Simulation summary

* trigonal Al2Bi3Ga (space group No. 156): PBE V/N 33.3 Å³ per atom